Computed values

Q: What does r2SCAN give for a Ti substitutional on Al (Ti_Al) in AlAs (charge state +1)?
A: The Ti-As bond length (4 nearest As atoms) is 2.48 Å and the radial force constant k_r between Ti and each of its 4 nearest As neighbours is 7.3 eV/Å².